First-principles data

With r2SCAN+rVV10//rev-vdW-DF2, we obtain for HBr(ads) → Br(ads) + H(ads) on Mo(110) at 8.0 nm⁻² N precoverage (periodic surface cell of 1.12 square nanometres) (remark: not checked against measurements) a surface reaction energy ΔE, each adsorbate in its own cell of -1.45 eV.